Simulation summary

r²SCAN+rVV10 run on bare Cu(111) slab, reaction HCOOH → CHO2* + H* (by C-H scission), in-plane cell area 0.88 nm² finished: d_TS(C–H) of the bond cleaved in the reaction = 1.46 Å, lower bound on the imaginary frequency of the transition state = 938 cm⁻¹